Q: What does DFT-PBEsol give for Ba1 Mg2 S3 in Immm (remark: without LO-TO splitting)?
A: The highest zone-center phonon is 344 cm-1.

Task: estimate the DFT-r2SCAN result for In3Al3GaSbAs6 in Cm.
Answer: electron effective mass 0.07 m_e

Q: What does HSE06+BSE give for B2 Ba1 O6 Sr1 Zn1 in Cm?
A: The refractive index at 589 nm with excitons is 1.917.

Q: What does DFT-HSE06 give for Fe1 Nb1 O4 in Cmmm (remark: not the ground state)?
A: The shear modulus (Hill average) is 103.7 GPa, the Young's modulus (Hill average) is 267.3 GPa, the largest spin moment on one atom is 4.197 μB, the Poisson's ratio (Hill average) is 0.289, the longitudinal speed of sound in a polycrystal is 8.105 km/s and the transverse speed of sound in a polycrystal is 4.414 km/s.